Calculated properties

Q: What does PBEsol give for tetragonal PdNi2Al in P4/mmm, no. 123?
A: The magnetic moment is 0.16 μB/atom.

Task: estimate the PBEsol result for Co2PtGa3 in P4/mmm (on the lattice of Ru2PtGa3).
Answer: magnetic moment 0.21 μB/atom

Task: estimate the SCAN+rVV10 result for cubic MgV2S4 in Fd-3m, no. 227 (↑↑↓↓).
Answer: magnetic moment 0.00 μB/atom

Q: What does HSE06 give for trigonal RuAgF6 in P-31c, no. 163 (external pressure of 20 GPa)?
A: The magnetic moment is 0.38 μB/atom.

Q: What does LDA (VWN) give for Ti3Cu4 in I4/mmm?
A: The magnetic moment is 0.01 μB/atom.

Task: estimate the HSE06 result for orthorhombic vanadium dioxide in Cmcm, no. 63 (ε_biax = +2.25% in the (001) plane, all other strains zero).
Answer: magnetic moment 0.33 μB/atom

Task: estimate the HSE06 result for SmSF in P4/nmm.
Answer: magnetic moment 1.67 μB/atom

Q: What does LDA give for trigonal Co2PtAl3 in P3m1, no. 156?
A: The magnetic moment is 0.51 μB/atom.

Task: estimate the PBEsol result for orthorhombic EuMg5Ga2 in Immm, no. 71.
Answer: magnetic moment 0.87 μB/atom

Q: What does PBEsol give for rhombohedral CdMoF6 in R-3, no. 148 (at the lattice parameters of MgMoF6)?
A: The magnetic moment is 0.25 μB/atom.

Q: What does PBEsol give for monoclinic FeNiSe4 in P21/c, no. 14?
A: The magnetic moment is 0.01 μB/atom.

Q: What does r2SCAN give for tetragonal Sr2CrTaO6 in P4/mbm, no. 127 (ferromagnetic order)?
A: The magnetic moment is 0.30 μB/atom.